Calculated properties

## amorphous oxide with a metal composition of In:Ga:Zn = 1:1:2, Zn atom (bonded to 5 O; 3.51 Å from the defect) at an O vacancy holding two H (charge +2; as one H on metal and a hydroxyl; the missing O was bonded to 2 In and 2 Zn; nearest metals Zn at 1.8 Å, In at 2.1 Å, In at 2.4 Å, Zn at 3.0 Å and Ga at 3.4 Å)
DFT (r2SCAN) results
remark: not checked against measurements; a learned potential made the glass; without the cell's charged background, about 0.2 eV higher per unit of positive charge; with the core hole its sign may differ
initial-state Zn 1s binding-energy shift (relative to its element's mean in the defect-free film): -0.19 eV
initial-state Zn 1s binding-energy shift (relative to the same atom without the defect): 0.07 eV

## first activated complex formed as HF breaks the Si–N bond of Si(NHSiH3)2(NH2)–NHSiH3 (a cluster mimicking silicon nitride) in aqueous medium, 3 further explicit waters, etchant at 1 mol/L, associative path; at this point: Si-F forms
B3LYP-D4/C-PCM results
Si-N distance (bond to the leaving group): 1.707 Å
magnitude of the imaginary frequency: 95 cm-1
Si-F distance (forming bond): 2.316 Å
angle between the forming bond and the bond to the leaving group: 78 degrees

## the gas-phase dissociative ionization e⁻ + SrS → Sr + S⁺ + 2 e⁻
CCSD(T)//ωB97X-D3(BJ) results
remark: not checked against measurements
thermochemical threshold energy at 0 K: 13.56 eV

## In2O3(111) (bixbyite phase, hydroxylated, 3.4 μ-OH/nm²) + 0.6 adsorbed HCl/nm², lateral cell area of 1.78 nm²
rev-vdW-DF2//r²SCAN+rVV10 results
remark: a rebuilt layer, which a real surface needn't reach
shift of the vacuum level from the unmodified surface (against the potential deep in the slab): 0.35 eV

## 5-layer stack of BN in Ab Bc Cb Ac Ca stacking, registry given bottom first, anions in caps
optB86b-vdW results
remark: not checked against measurements
valence band maximum relative to the vacuum above: -6.009 eV
conduction band minimum relative to the vacuum above: -1.899 eV

## gas-phase reaction [Mo(OH)4]2 → 2 Mo(OH)4
a collision-limit estimate on ωB97M(2)//PBE0-D3(BJ) results
remark: not checked against measurements; a ground state's spin is unsure
log10 of an upper bound on the high-pressure rate constant in s⁻¹ (200 °C): -0.5
log10 of an upper bound on the high-pressure rate constant in s⁻¹ (300 °C): 3.2
log10 of an upper bound on the high-pressure rate constant in s⁻¹ (400 °C): 5.7

## an isolated pair of neutral Ne and Si atoms, lowest electronic state found, relative to the separate atoms
scalar-relativistic PBE0 results
remark: not checked against measurements
interaction energy (1.4 Å apart): 5.039 eV
interaction energy (1.5 Å apart): 3.432 eV
interaction energy (1.6 Å apart): 2.377 eV
interaction energy (1.8 Å apart): 1.168 eV
interaction energy (2 Å apart): 0.571 eV
interaction energy (2.2 Å apart): 0.269 eV

## dissociative electron attachment to gas-phase InCl2(OH) forming OH⁻ and InCl2
B2GP-PLYP-D3(BJ)//ωB97X-D3(BJ) results
remark: not checked against measurements
thermochemical threshold energy at 0 K: 1.70 eV

## amorphous In-Ga-Zn oxide (In:Ga:Zn = 1:3:2), Zn atom (bonded to 4 O; 3.97 Å from the defect) at an O vacancy holding two H (charge +2; as one H on metal and a hydroxyl; the missing O was bonded to 1 Ga and 3 Zn; nearest metals Ga at 1.7 Å, Zn at 2.1 Å, Zn at 2.2 Å, Zn at 2.7 Å and Ga at 3.0 Å)
LAK on r²SCAN geometries results
remark: such values missed their lab check; a learned potential made the glass; includes a lasting rearrangement of the glass
quadrupole coupling C_Q of ⁶⁷Zn: -27.3 MHz

## gas-phase reaction In(CH3)3 + N2H4 → In(NH2NH)(CH3)2 + CH4
ωB97X-D3(BJ) results
activation entropy at 298 K and 1 bar (from separated reactants, singlet path): -159.2 J/(mol K)
zero-point contribution to the activation enthalpy (from separated reactants, singlet path): -7.5 kJ/mol

## the gas-phase dissociation LaFCl2 → LaFCl + Cl
ωB97M-V//ωB97X-D3(BJ) results
remark: not checked against measurements
bond dissociation energy at 0 K: 5.41 eV

## borosilicate glass with a 4:15 molar ratio of boron to silicon (model composition Si30B8O72), reaction Si-O + HF → Si-F + H-O of one molecule with one Si-O bond, at the TS for cleavage of one typical Si–O bond (length 1.63 Å, Si–O–Si angle 124°, Si center bound to 4 O, departing O to 2 Si)
r²SCAN+rVV10 results
remark: the glass is a bond-switching model; the highest of 2 saddles
Bader charge of the attacked Si: 3.26 e
Bader charge of the leaving O: -1.55 e
Bader charge of the molecule's F: -0.80 e
Bader charge of the transferred H: 0.68 e

## otherwise H-passivated Si(001)-(2×1) surface, band of the B-Cl stretch of Cl bonded to B (mixed with the Si-B stretch of B bonded to two Cl and Si; one mode per cell) at the reacting site after the step BCl3(g) → BCl2* + Cl* (at the two atoms of one dimer (bare Si and bare Si)), lateral cell size 2.4 nm²
r²SCAN+rVV10 results
remark: not checked against measurements; this method's intensities are noisy on Si and Ge, and weak ones by twofold or more; the product may have lower forms
infrared intensity (per cell, field normal to the surface): 38 km/mol

## CoSi2 [Fm-3m], fluorite-type structure, in compression along [110], other stresses relaxed
DFT (r2SCAN) results
remark: past the first instability in r2SCAN
lowest phonon frequency (over a small supercell's wavevectors without the translations, negative if imaginary, at 6% compressive strain): -1.04 THz
lowest phonon frequency (over a small supercell's wavevectors without the translations, negative if imaginary, at 10% compressive strain): -3.80 THz
lowest phonon frequency (over a small supercell's wavevectors without the translations, negative if imaginary, at 13% compressive strain): -5.38 THz
lowest phonon frequency (over a small supercell's wavevectors without the translations, negative if imaginary, at 20% compressive strain): -6.84 THz

## amorphous Si3N4 with 4.3 NH2 and 4.3 NH per nm², reaction N-H* + Hf(NMe2)4 → N-Hf(NMe2)3* + HNMe2 (first ligand exchange), 1.16 nm² slab cell
HSE06-D3(BJ)//r²SCAN+rVV10 results
remark: not checked against measurements; one patch of a glass that a learned potential made
reaction energy (from the separated reactants to the separated products, at the best site found): -1.41 eV

## individual Ar atom on a suspended single-layer h-BN membrane with an isolated nitrogen monovacancy, TS for traversing the defect, its two faces distinct once relaxed, one named upper by convention
RPBE-D3(0) on r²SCAN+rVV10 geometries results
net spin moment: 1 μB
size of the largest atomic moment that opposes the main one (in its PAW sphere): 0.34 μB
size of the largest atomic moment (in its PAW sphere): 0.36 μB

## free pair of neutral bromine and barium atoms, lowest electronic state found, unrestricted calculation
scalar-relativistic r²SCAN results
expectation value of S² (2.2 Å apart): 0.75
expectation value of S² (2.4 Å apart): 0.75

## reaction dmbd* + O* → CH3C(CH)C(CH2)CH3* + OH* on Ru(0001), dmbd: 2,3-dimethylbutadiene
harmonic transition-state theory on rev-vdW-DF2 results
remark: this method missed its lab check on barriers
log10 of the forward rate constant in s⁻¹ (200 °C, per site at unit coverages): 0.5
log10 of the forward rate constant in s⁻¹ (300 °C, per site at unit coverages): 2.8
log10 of the forward rate constant in s⁻¹ (400 °C, per site at unit coverages): 4.4
log10 of the backward rate constant in s⁻¹ (300 °C, per site at unit coverages): 4.8

## corundum (alumina), iron atom occupying an aluminum lattice site, q = -2, S = 3/2, approximately C3 symmetry
PBEsol on HSE06 geometries results
net spin on all the Al atoms: 0.00 electrons
net spin on all the Fe atoms: 2.78 electrons
net spin on all the O atoms: 0.23 electrons

## ruthenium monosilicide (RuSi) [Pm-3m], vacant ruthenium site
r²SCAN + dilute-defect thermodynamics with r²SCAN vibrations results
remark: this method missed its lab check on diffusion in compounds
log10 of the equilibrium concentration per lattice site at 400 °C (stoichiometric crystal): -2.8
log10 of the equilibrium concentration per lattice site at 400 °C (0.2 at.% excess Ru): -3.2
log10 of the equilibrium concentration per lattice site at 400 °C (0.2 at.% excess Si): -2.3

## the gas-phase dissociative ionization e⁻ + AsH2(OMe) → AsH(OMe) + H⁺ + 2 e⁻
ωB97M-V//ωB97X-D3(BJ) results
remark: not checked against measurements
thermochemical threshold energy at 0 K: 16.40 eV

## reaction Mo(C6H6)2* → Mo(cyclo[CCHCHCHCHCH])(C6H6)* + H* on Mo(110) precovered with 4.6 NH per nm², simulation cell of 1.75 nm² in the surface plane
harmonic transition-state theory on r²SCAN+rVV10//rev-vdW-DF2 results
remark: the same calculation in rev-vdW-DF2 missed its lab check on clean surfaces' barriers; may be too fast, as any rise to the separated fragments isn't counted
log10 of the forward rate constant in s⁻¹ (200 °C): 5.1
log10 of the forward rate constant in s⁻¹ (300 °C): 6.5
log10 of the forward rate constant in s⁻¹ (400 °C): 7.5

## Cl-for-Rh substitution at the coincidence-site-lattice interface of RhAl(110) with O-terminated α-quartz SiO2(0001), one solute atom per 1.25 nm², with SiO2 strained 0.9% and -1.1% to fit a 10:6 surface-cell match at 0° rotation
DFT (r2SCAN) results
remark: this method missed its lab check; an idealized interface, with no sites tried inside the SiO2; the partner has distorted; a lower, rearranged form isn't counted; the conductor would break within itself first; the fracture surfaces are metastable; the bare oxygen-rich face may have a lower form
Rice-Wang change in the work of separation per solute atom (negative if embrittling) (solute on the RhAl fracture surface): 0.65 eV
change in the work of separation per area (solute on the RhAl fracture surface): 0.08 J/m²

## amorphous In-Hf-Zn oxide (In:Hf:Zn = 3:1:2)
DFT (r2SCAN) results
remark: a learned potential made the glass; not checked against measurements
share of In atoms with coordination number 4: 2 %
share of In atoms with coordination number 5: 37 %
share of In atoms with coordination number 6: 59 %
share of In atoms with coordination number 7: 2 %